Calculated properties

SG4 gives PdPt5 [C2/m] an atomic volume of 14.9 Å3/atom.
SevenNet-0 (machine-learned potential) predicts that Ag₃AuHg₂O₈ [#2] (under uniaxial strain of +2% in the [100] direction) has an atomic volume of 13.9 Å3/atom.